Calculated properties

Calculations on tricarbonyl(trimethylenemethane)ruthenium adsorbed on a full inhibitor layer of aniline (bound by aniline + OH* → C6H6N* + H2O; 3.8 per nm²) on OH-terminated disordered RuO₂ layer on Ru(0001) at 3.8 OH/nm², modelling native ruthenium oxide (1.57 nm² cell, gas at 10 Pa) with transition-state theory on rev-vdW-DF2//r²SCAN+rVV10 (remark: not checked against measurements; its electronic state is in doubt; one patch of a glass that a learned potential made; with estimated vibrations) yield a log10 of the equilibrium fractional coverage by the intact molecule, ignoring reactions (250 °C) of -10.6.